DFT results

Q: What does DFT (PBEsol) give for Hf2InN (space group R3m)?
A: The min. optical phonon freq. at Γ (imag. as negative) is 79.06 cm^-1, the phonon contribution to the basal-plane electrical resistivity at 300 K is 18.52 μΩ·cm, the c-axis ρe-ph at 300 K is 44.23 μΩ·cm, the e-ph coupling constant is 0.324 and the mean free path of electrons at 300 K is 7.748 nm.

Task: estimate the DFT (PBEsol) result for ScRhAgAu (space group Pmmm).
Answer: min. optical phonon freq. at Γ (imag. as negative) 112.2 cm^-1, e-ph coupling constant 0.076 and mean free path of electrons at 300 K 46.73 nm

Task: estimate the DFT (PBEsol) result for PdNiIn3 (space group P3m1).
Answer: min. optical phonon freq. at Γ (imag. as negative) 96.94 cm^-1, phonon contribution to the basal-plane electrical resistivity at 300 K 7.316 μΩ·cm, c-axis ρe-ph at 300 K 11.19 μΩ·cm, e-ph coupling constant 0.195 and mean free path of electrons at 300 K 18.38 nm

Q: What does DFT (PBEsol) give for Li2GeSSe2 (space group Cmc21)?
A: The min. optical phonon freq. at Γ (imag. as negative) is 49.01 cm^-1.

Q: What does DFT (PBEsol) give for stannite copper zinc silicon selenide?
A: The min. optical phonon freq. at Γ (imag. as negative) is 60.22 cm^-1.

Task: estimate the PET-OMat-S (machine-learned potential) result for ordered NiSe0.25Te0.75 (space group R3m).
Answer: min. optical phonon freq. at Γ (imag. as negative) 12.25 cm^-1

Q: What does SevenNet-l3i5 (machine-learned potential) give for ScPt2Pb (space group Fm-3m)?
A: The min. optical phonon freq. at Γ (imag. as negative) is 41.95 cm^-1.

Task: estimate the r2SCAN meta-GGA result for NaYAs2O7 (space group C2) (+2% uniaxial strain along [100], other dimensions held).
Answer: min. optical phonon freq. at Γ (imag. as negative) -35.90 cm^-1, orientationally averaged electronic relative permittivity εr,∞ 2.880 and isotropically averaged refractive index n(λ → ∞) 1.697

Task: estimate the r2SCAN meta-GGA result for Na6OTe2 (space group P-3m1).
Answer: min. optical phonon freq. at Γ (imag. as negative) 39.90 cm^-1, orientationally averaged electronic relative permittivity εr,∞ 4.332, isotropically averaged refractive index n(λ → ∞) 2.081 and linear birefringence (e-ray index minus o-ray index) 0.045

Task: estimate the DFT (PBEsol) result for KLa2NbO6 (space group C2/m) (+2% biaxial strain in the (001) plane, other dimensions held).
Answer: min. optical phonon freq. at Γ (imag. as negative) 81.73 cm^-1

Q: What does DFT (PBEsol) give for YRhPt (space group Imma)?
A: The min. optical phonon freq. at Γ (imag. as negative) is 46.18 cm^-1, the e-ph coupling constant is 0.520 and the mean free path of electrons at 300 K is 3.629 nm.

Q: What does DFT (PBEsol) give for InAl3N2P2 (space group P3m1)?
A: The min. optical phonon freq. at Γ (imag. as negative) is 70.73 cm^-1.